Calculated properties

Compound, Space group, System, Functional, Remark, Result
tetragonal Pt₃Fe₃Co₂, P4̄m2, -, r2SCAN, -, density of states within about 0.2 eV of the Fermi level 0.652 states/eV per atom; spin polarisation near the Fermi level -56.13 %; largest spin moment on one atom 3.127 μB
CrMoO₆, -, ultrathin sheet, HSE06, doubtful, electron affinity 7.34 eV
tetragonal TiTaRu₂, P4/mmm, "+2% [001] uniaxial strain, lateral dimensions fixed", PBEsol, -, "density of states within about 0.2 eV of the Fermi level 0.809 states/eV per atom; mean Fermi velocity 3.318 10⁵ m/s; energy relative to the unstrained cell 5.089 meV/atom; uniaxial stress, positive in tension 6.120 GPa"
GaB3P4, P-43m, -, PBE+D3(BJ), -, calculated band gap 0.27 eV
orthorhombic ordered LaCl₁.₅I₁.₅, Amm2, "+1.5% [100] uniaxial strain, lateral dimensions fixed", PBE+D3(BJ), -, static permittivity 12.2
trigonal GeSn₂, P3̄m1, P = 1.5 GPa, r2SCAN, -, calculated band gap 0.00 eV
W3GeSi5, Fmm2, at 2.5 GPa, PBE, doubtful, density of states within about 0.2 eV of the Fermi level 0.101 states/eV per atom
rocksalt silver(I) fluoride, Fm3̄m, -, PBEsol, doubtful, density of states within about 0.2 eV of the Fermi level 0.228 states/eV per atom
hcp metallic lead, P6₃/mmc, -, r2SCAN, -, density of states within about 0.2 eV of the Fermi level 0.521 states/eV per atom
HfZrO4, P-4m2, +4.5% shear strain between [001] and [110], GLLB-SC, -, calculated band gap 7.44 eV
orthorhombic lithium manganese(III) oxide, Pmmn, under biaxial strain of +1.5% in the (010) plane, HSE06, -, calculated band gap 2.80 eV
trigonal ordered Ga₀.₅Al₀.₅N, P3m1, under biaxial strain of -0.5% in the (0001) plane, PBEsol, -, calculated band gap 2.75 eV
Hf2Zr3Ga, P-6m2, -, PET-OMat-S (machine-learned potential), -, bulk modulus 95 GPa
antimony(III) telluride, -, ultrathin sheet, PET-OMAD-S+D3(BJ) (machine-learned potential), -, lowest optical phonon at the zone centre (negative if imaginary) 46.51 cm⁻¹
AlBNP, Cm, +1% uniaxial strain along [001], r2SCAN, -, calculated band gap 0.00 eV
hexagonal SrIn₂, P6₃/mmc, -, PBE, -, volume 30.6 Å³ per atom
tetragonal strontium magnesium molybdate, -, under uniaxial strain of +2.4% in the [100] direction, PET-OMat-S (machine-learned potential), -, "energy relative to the unstrained cell 3.999 meV/atom; uniaxial stress, positive in tension 4.168 GPa"
monoclinic Sc₅Ga₂N₇, C2/m, -, SevenNet-l3i5 (machine-learned potential), -, shear modulus (Hill average) 113.7 GPa; Young's modulus (Hill average) 284.9 GPa
rhombohedral Sc₂GaAlO₆, R3, -, PBEsol, -, static permittivity 16.4
monoclinic titanium orthosilicate, P2, under biaxial strain of +1% in the (010) plane, LDA, doubtful, mean electron mass 6.05 electron masses
orthorhombic TaW₂O₈, Amm2, -, PBEsol, -, energy of formation -2.41 eV per atom
monoclinic In₄Ga₂N₃As₃, Cm, -, PBE+SOC, doubtful: it includes the strain energy of another functional's geometry, energy of formation 0.00 eV per atom
orthorhombic ordered Ge₀.₁₂₅Si₀.₈₇₅, Pmm2, P = 3 GPa, PBEsol, without LO-TO splitting, top optical phonon 518 cm⁻¹
orthorhombic Mg₇PbSe₆Te₂, Amm2, -, PBEsol, -, lattice constant a 4.332 Å; lattice constant b 17.45 Å; lattice constant c 12.37 Å; density 3.928 g/cm³; mean distance to the nearest neighbour 2.616 Å; shortest distance from Se to its first shell of neighbours 2.550 Å
Hf2GeSiO8, P-4m2, at 1.5 GPa, PBE, -, calculated smallest direct gap 1.512 eV
trigonal Mo₃ReS₅Se₃, P3m1, under biaxial strain of -0.8% in the (0001) plane, PBE+D3(BJ), -, strain normal to the (0001) plane 0.339 %
tetragonal KGdCo₂O₆, P4/mmm, fixed KScCo₂O₆ cell, PBEsol, -, mean distance to the nearest neighbour 1.973 Å; mean distance from the Gd site to its 8 nearest neighbours 2.441 Å
monoclinic NbZr₃Si₂Ge₂, Pm, -, optB88-vdW, -, volume 18.0 Å³ per atom
monoclinic CuCo₂CrO₄, C2/m, under biaxial strain of +0.5% in the (001) plane, PBEsol, -, volume 10.0 Å³ per atom
orthorhombic calcium tellurate, Cmcm, -, r2SCAN, without LO-TO splitting, top optical phonon 843 cm⁻¹
rhombohedral iron palladium, R3̄m, under biaxial strain of -3% in the (0001) plane, MACE-MPA-0 (machine-learned potential), -, "energy relative to the unstrained cell 30.72 meV/atom; mean in-plane stress, positive in tension -12.62 GPa"
monoclinic Pb₂ZrSnO₆, Cm, -, SevenNet-0 (machine-learned potential), -, energy relative to the P4mm structure -4.90 meV/atom